With r2SCAN with a full core hole, we obtain for an O atom (neighbours Ga at 1.87 Å (which has 4 O), In at 2.08 Å (5 O), In at 2.19 Å (6 O); 3.76 Å from the defect) at an O vacancy (charge 0; the missing O was bonded to 2 In, 1 Ga and 1 Zn; nearest metals Zn at 1.5 Å, Ga at 1.6 Å, In at 2.7 Å, In at 2.7 Å and Zn at 3.2 Å) in amorphous oxide with a metal composition of In:Ga:Zn = 2:1:2 (remark: such values missed their lab check; a learned potential made the glass) an O K-edge XANES onset shift (same atom, with defect minus without) of -0.34 eV and an O K-edge XAS spectral centroid relative to that of the same atom in the absence of the defect of 0.11 eV.